{"compound": "Ba2AsTaO6", "space_group": "Fm-3m", "method": "DFT (LDA)", "mean electron mass [m_e]": 0.65}